compound & space group & case & functional & remark & computed bandgap narrowing [eV] & valence-band offset relative to the perfect crystal (positive when the edge is higher) [eV] & conduction band offset relative to the perfect crystal (positive upward) [eV] \\
\hline
Ge & Fd-3m & coherent twin boundary on (111), repeated every 36 Å & TASK on r2SCAN geometries & not checked against measurements & 0.040 & 0.019 & -0.022 \\